A neutral Se vacancy (site 1 of 3) in W2SSe3 [P3m1] (24-atom cell) was studied in PBE+D3(BJ), where its mean outward shift of the defect site's first shell of neighbours equals -0.079 Å and its largest shift of a host atom equals 0.099 Å.

orthorhombic CoCuAl$_2$ [#31] was studied in PBEsol, where its energy of formation equals -0.3 eV per atom.

Within PBE+D3, an atomically thin sheet of rhombohedral BiSbSTe$_2$ [#160] (2L) is found to have a calculated smallest direct gap of 0.619 eV.

Within r2SCAN+SOC, neutral interstitial N in hexagonal LuThAl$_6$ [#187] (relative to the pure elements, supercell of 24 atoms) (remark: doubtful: it includes the strain energy of another functional's geometry) is found to have a defect formation energy of -0.9 eV.

CuAg3SO [R3m] was studied in r2SCAN, where its mean electron mass equals 0.51 electron masses.

Si substituting for Al in MoRu2Al [Fm-3m] (1 in 8) was studied in MACE-MPA-0 (machine-learned potential), where its substitution energy equals 0.7 eV.

Bi at the Se position in rhombohedral Zn$_2$SeTe [#160] (doped with 25% bismuth) was studied in PBEsol (remark: doubtful), where its net spin moment of the cell equals 0.239 μB and its largest spin moment on one atom equals 0.046 μB.

Within PBEsol+D3, the (001) surface of LiAlO2 [P41212] (4.7 Å film) is found to have an ionization potential of 6.1 eV.

Within rev-vdW-DF2, Ag at the Fe position in CdI2-type ferrous iodide (1 of 8 replaced) is found to have a lattice constant a of 4.000 Å, a lattice constant c of 6.602 Å, a mean distance from the doped site to its 6 nearest neighbours of 2.917 Å and a change in volume per atom of 1.613 %.

Fe2PtNi [Pmmm] was studied in PBEsol, where its lattice constant a equals 2.613 Å, its lattice constant b equals 3.614 Å, its lattice constant c equals 5.151 Å, its density equals 12.48 g/cm³, its mean distance to the nearest neighbour equals 2.481 Å and its shortest distance between two atoms equals 2.407 Å.

A sheet of InGaS2 [P-3m1] (4 layers) was studied in r2SCAN+D3(BJ), where its calculated smallest direct gap equals 1.688 eV.

Within PBE, HfZrO4 [Pc] (remark: doubtful) is found to have a mean distance to the nearest neighbour of 2.087 Å.